Calculated properties

HSE06 on r2SCAN+rVV10 geometries run on bilayer of GaSe-type Ga2SSe (S-Ga-Ga-Se from the bottom) on GaSe in AbbA BccB stacking, stacking listed bottom to top, anions in uppercase, layers strained to a common in-plane lattice constant (remark: not checked against measurements) finished: calculated band gap = 2.5 eV
HSE06 on r2SCAN+rVV10 geometries run on NbOClI monolayer adopting the NbOI2 structure, bridging Cl and I alternating, metals dimerized across Cl, structure relaxed starting from a polar configuration (remark: not checked against measurements) finished: calculated band gap = 1.7 eV
HSE06 on r2SCAN+rVV10 geometries run on orthorhombic antipolar Hf0.75Zr0.25O2 (space group No. 61, Pbca) containing strontium on 6.25% of its cation sites and charge-balancing oxygen vacancies on 3.12% of its O sites, fully relaxed, single Hf23Zr7Sr2O62 SQS (remark: not checked against measurements) finished: calculated band gap (counting any defect levels) = 5.5 eV
HSE06 on r2SCAN+rVV10 geometries run on wurtzite AlN with Ca on 16.7% of the cation sites and Hf on 16.7% of the cation sites, (0001) film at 0% biaxial strain, one quasi-random Al32Ca8Hf8N48 cell, uniform polarization reversal through the layered hexagonal structure finished: calculated band gap (at the transition state) = 1.9 eV
rev-vdW-DF2 run on a 5-layer stack of MoSe2 in AbA BcB CaC AbA CaC stacking, sites lettered from the bottom, anions in capitals (remark: not checked against measurements) finished: calculated band gap = 0.9 eV
HSE06 on r2SCAN+rVV10 geometries run on polar orthorhombic (Pca21) ZrO2 with Zn on 3.12% of the cation sites and compensating vacancies on 1.56% of the O sites, uniform switching with polar-spacer interchange, (001) film, ε_biax = 0%, one quasirandom Zr31ZnO63 cell finished: calculated band gap (at the transition state) = 5.3 eV
optB86b-vdW run on Janus WSSe homobilayer with atomic sequence S-W-Se-Se-W-S and stacking sequence AbA BcB from bottom to top, at 1 GPa vertical pressure, sites listed from the bottom up, capitals for anions (remark: not checked against measurements) finished: calculated band gap = 1.4 eV
DFT-LDA run on Be/Ge co-doped rocksalt GaN with 4.17% Be and 4.17% Ge on the cation sites, fully relaxed, single Ga44Be2Ge2N48 SQS (remark: the same calculation in HSE06 missed its lab check) finished: calculated band gap (counting any defect levels) = 0.7 eV
HSE06 on r2SCAN+rVV10 geometries run on P21/c-phase ZrO2 with an uncompensated oxygen-vacancy concentration of 1.56% of oxygen sites, Zr32O63 supercell in its lowest-energy orientation, clamped to the -2% biaxially strained (001) plane of the polar phase (remark: not checked against measurements) finished: calculated band gap (counting any defect levels) = 2.2 eV
HSE06 on r2SCAN+rVV10 geometries run on wurtzite AlN with Ga on 8.33% of the cation sites and Y on 8.33% of the cation sites, stress-free, one quasi-random Al40Ga4Y4N48 cell, lowest unconstrained path found for polarization reversal in 48 formula units finished: calculated band gap (at the transition state) = 4.4 eV
HSE06 on r2SCAN+rVV10 geometries run on polar o-ZrO2 co-doped with cation-site Y (3.12%) and anion-site Cl (1.56%), stress-free, single Zr31YO63Cl special quasirandom structure, lowest-barrier path found without constraints for polarization reversal in 32 formula units finished: calculated band gap (at the transition state) = 5.5 eV
HSE06 on r2SCAN+rVV10 geometries run on polar orthorhombic (Pca21) HfO2 with Gd on 6.25% of the cation sites and compensating vacancies on 1.56% of the O sites, ε = 0% (biaxial), (111) film, Hf30Gd2O63 SQS supercell, uniform P reversal, oxygen moving across the cation planes via a Pbcm structure (remark: 4f levels left out) finished: calculated band gap (at the transition state) = 4.9 eV
HSE06 on r2SCAN+rVV10 geometries run on zinc blende GaN co-doped with 25% Mg and 8.33% Mo on the cation sites, fully relaxed, single Ga32Mg12Mo4N48 SQS (remark: this method missed its lab check) finished: calculated band gap (counting any defect levels) = 1.7 eV
HSE06 on r2SCAN+rVV10 geometries run on (Ga, Sb) co-doped TiO2 in the α-PbO2 structure (1 Ga and 1 Sb on Ti sites per 16 f.u.), lowest in energy of the arrangements tried, cell shape and volume relaxed, space group P1 (remark: not checked against measurements; the α-PbO2-type cell's phonons weren't tested) finished: calculated band gap = 4.1 eV
HSE06 on r2SCAN+rVV10 geometries run on cation-codoped polar orthorhombic Hf0.5Zr0.5O2 containing Sr (3.12% of cation sites) and Ta (6.25% of cation sites), fully relaxed, single Zr15Hf14Ta2SrO64 SQS (remark: not checked against measurements) finished: calculated band gap (counting any defect levels) = 5.2 eV
HSE06 on r2SCAN+rVV10 geometries run on zinc blende ZnO with Sn on 4.17% of the cation sites and compensating vacancies on 4.17% of the cation sites, stress-free, one quasi-random Zn44Sn2O48 cell (remark: this method missed its lab check) finished: calculated band gap (counting any defect levels) = 1.9 eV
HSE06 on r2SCAN+rVV10 geometries run on wurtzite ZnS doped with 33.3% Cd on the cation sites, fully relaxed, single Zn32Cd16S48 SQS (remark: this method missed its lab check) finished: calculated band gap (counting any defect levels) = 2.9 eV
HSE06 on r2SCAN+rVV10 geometries run on antiparallel bilayer of GaSe-type AlSe on GaSe in AbbA CbbC stacking, stacking listed bottom to top, anions in uppercase, layers strained to a common in-plane lattice constant (remark: not checked against measurements) finished: calculated band gap = 2.3 eV
HSE06 on r2SCAN+rVV10 geometries run on polar orthorhombic ZrO2 (space group Pca2₁), (101) film, +1% biaxial strain, homogeneous switching via Pbcm with O crossing the cation planes finished: calculated band gap (at the transition state) = 5.5 eV
HSE06 on r2SCAN+rVV10 geometries run on polar orthorhombic (Pca21) HfO2 with Sr on 6.25% of the cation sites and Mo on 6.25% of the cation sites, stress-free, one quasi-random Hf28Sr2Mo2O64 cell (remark: not checked against measurements) finished: calculated band gap (counting any defect levels) = 3.1 eV
HSE06 on r2SCAN+rVV10 geometries run on Mg-substituted rocksalt SrO (1 Mg_Sr per 16-f.u. cell), unstressed R3m structure (remark: not checked against measurements) finished: calculated band gap = 4.9 eV
r²SCAN run on tetragonal (P42/nmc) HfO2 co-doped with La on 3.12% and Y on 3.12% of the cation sites, with compensating vacancies on 1.56% of the O sites, fully relaxed, single Hf30LaYO63 SQS (remark: not checked against measurements; the tetragonal cell is distorted, and is tetragonal only on average) finished: calculated band gap (counting any defect levels) = 4.7 eV
optB86b-vdW run on parallel bilayer of H-WTe2 on PtS2 in AbC BcB stacking, stacking listed bottom to top, anions in uppercase, layers strained to a common in-plane lattice constant (remark: not checked against measurements) finished: calculated band gap = 0.5 eV
GGA-PBEsol run on perovskite BaTiO3 with 2 In for Ti and 1 O vacancy in 8 formula units, lowest arrangement found, stress-free, space group P1 (remark: not checked against measurements) finished: calculated band gap = 2.6 eV
HSE06 on r2SCAN+rVV10 geometries run on calcium-doped tetragonal ZrO2 (space group P42/nmc) with Ca on 6.25% of its cation sites and compensating vacancies on 3.12% of its O sites, polar-phase (001) in-plane lattice, ε_∥ = 0%, this phase in its lowest-energy epitaxial orientation, single quasirandom Zr30Ca2O62 supercell (remark: not checked against measurements; the tetragonal cell is distorted, and is tetragonal only on average) finished: calculated band gap (counting any defect levels) = 5.5 eV
HSE06 on r2SCAN+rVV10 geometries run on monoclinic Hf0.5Zr0.5O2 (P21/c) alloyed with Al and Ta at 6.25% and 6.25% of the metal sites, respectively, polar-phase (001) in-plane lattice, ε_∥ = 0%, this phase in its lowest-energy epitaxial orientation, single quasirandom Hf14Zr14Al2Ta2O64 supercell (remark: not checked against measurements) finished: calculated band gap (counting any defect levels) = 5.2 eV
HSE06 on r2SCAN+rVV10 geometries run on wz-GaN:Ca,Hf with 16.7% Ca and 16.7% Hf as percentages of all cation sites, Ga32Ca8Hf8N48 SQS (one configuration), (0001) film strained biaxially by -2%, homogeneous +P to -P or reverse switching through the layered hexagonal structure finished: calculated band gap (at the transition state) = 2.6 eV
GGA-PBEsol run on zinc blende GaN co-doped with 8.33% Sr and 8.33% Si on the cation sites, fully relaxed, single Ga40Sr4Si4N48 SQS (remark: the same calculation in HSE06 missed its lab check) finished: calculated band gap (counting any defect levels) = 1.1 eV
HSE06 on r2SCAN+rVV10 geometries run on polar orthorhombic (Pca21) Hf0.25Zr0.75O2 with Y on 6.25% of the cation sites and compensating vacancies on 1.56% of the O sites, stress-free, single Zr23Hf7Y2O63 special quasirandom structure, lowest-barrier path found without constraints for polarization reversal in 32 formula units finished: calculated band gap (at the transition state) = 5.3 eV
r²SCAN run on wurtzite AlN with Si on 2.08% of the cation sites and C on 2.08% of the anion sites, stress-free, one quasi-random Al47SiCN47 cell (remark: the same calculation in HSE06 missed its lab check) finished: calculated band gap (counting any defect levels) = 4.4 eV
HSE run on ZrO2, tetragonal, S.G. P42/nmc, cation sites 6.25% Ge and 6.25% Ti, fully relaxed, single Zr28Ge2Ti2O64 SQS (remark: not checked against measurements; the tetragonal cell is distorted, and is tetragonal only on average) finished: calculated band gap (counting any defect levels) = 4.8 eV
HSE06 on r2SCAN+rVV10 geometries run on rock salt GaN with Sr on 4.17% of the cation sites and Ti on 4.17% of the cation sites, stress-free, one quasi-random Ga44Sr2Ti2N48 cell (remark: this method missed its lab check) finished: calculated band gap (counting any defect levels) = 1.8 eV